Simulation summary

Al3Sc (Pm-3m), randomly placed Al atoms on Sc sites, 5.8 per 100 lattice sites, or 23% of the Sc sites by DFT (PBEsol) → typical Sc–Sc nearest-neighbor distance 4.03 Å, typical shortest Sc–Al distance for each Sc atom 2.86 Å, typical Al–Al nearest-neighbor distance 2.84 Å